Compound & Space group & experimental value & Method & Result \\
\hline
C2N2NiS2 & No. 12 & - & r²SCAN+rVV10 & D_calc 2.66 g/cm^3; formation energy ΔE_cp relative to the most competing phases 312 meV atom⁻¹; atomisation energy per atom 5.04 eV atom⁻¹ \\
La2Be2GaGe & P63mc & - & r2SCAN meta-GGA & D_calc 5.67 g/cm^3; formation energy ΔE_cp relative to the most competing phases 97 meV atom⁻¹; atomisation energy per atom 4.23 eV atom⁻¹; density of states at the Fermi level 0.42 per eV per atom \\
CoLi2O2 & No. 137 & - & r²SCAN+U & D_calc 3.57 g/cm^3; formation energy ΔE_cp relative to the most competing phases 19 meV atom⁻¹ \\
AuBaInO4 & No. 140 & - & r2SCAN meta-GGA & D_calc 6.65 g/cm^3; formation energy ΔE_cp relative to the most competing phases 169 meV atom⁻¹; atomisation energy per atom 4.27 eV atom⁻¹ \\
Al2Ge5Mg2Mn4Ni5O24 & No. 1 & - & r2SCAN meta-GGA & D_calc 5.21 g/cm^3; atomisation energy per atom 5.21 eV atom⁻¹ \\
CN4Zr2 & No. 71 & - & r2SCAN meta-GGA & D_calc 3.92 g/cm^3; formation energy ΔE_cp relative to the most competing phases 21 meV atom⁻¹; atomisation energy per atom 6.71 eV atom⁻¹ \\
TaRh3Ge3 & P1 & - & r2SCAN meta-GGA & D_calc 10.33 g/cm^3; formation energy ΔE_cp relative to the most competing phases 126 meV atom⁻¹; atomisation energy per atom 5.59 eV atom⁻¹; density of states at the Fermi level 0.24 per eV per atom \\
Ti4Fe3RuRh3Sn4 & P-43m & - & r2SCAN meta-GGA & D_calc 8.66 g/cm^3; formation energy ΔE_cp relative to the most competing phases 44 meV atom⁻¹; atomisation energy per atom 5.05 eV atom⁻¹; density of states at the Fermi level 0.55 per eV per atom \\
AgF3Ge & No. 14 & - & r2SCAN meta-GGA & D_calc 4.60 g/cm^3; formation energy ΔE_cp relative to the most competing phases 32 meV atom⁻¹; atomisation energy per atom 3.79 eV atom⁻¹ \\
As4BaPdTi2 & No. 2 & - & r2SCAN meta-GGA & D_calc 6.16 g/cm^3; formation energy ΔE_cp relative to the most competing phases 39 meV atom⁻¹; atomisation energy per atom 4.33 eV atom⁻¹; density of states at the Fermi level 0.35 per eV per atom \\
O4Sr5 & No. 139 & - & r2SCAN meta-GGA & D_calc 4.05 g/cm^3; formation energy ΔE_cp relative to the most competing phases 269 meV atom⁻¹; atomisation energy per atom 4.64 eV atom⁻¹ \\
La4NiSb5 & P4mm & - & r²SCAN+rVV10 & D_calc 6.70 g/cm^3; formation energy ΔE_cp relative to the most competing phases 96 meV atom⁻¹; atomisation energy per atom 4.75 eV atom⁻¹; density of states at the Fermi level 0.55 per eV per atom \\
AlMoO7P & No. 14 & - & r²SCAN+rVV10 & D_calc 3.38 g/cm^3; formation energy ΔE_cp relative to the most competing phases 39 meV atom⁻¹; atomisation energy per atom 5.85 eV atom⁻¹ \\
Ag6MgMo10O33 & No. 1 & - & r²SCAN+U & D_calc 5.24 g/cm^3; formation energy ΔE_cp relative to the most competing phases 50 meV atom⁻¹ \\
O2V & No. 14 & density = 4.65 g/cm³ (monoclinic, X-ray density) & r²SCAN+U & D_calc 4.16 g/cm^3; formation energy ΔE_cp relative to the most competing phases 17 meV atom⁻¹ \\
MgMoN6W2 & No. 160 & - & r2SCAN meta-GGA & D_calc 9.94 g/cm^3; atomisation energy per atom 5.86 eV atom⁻¹ \\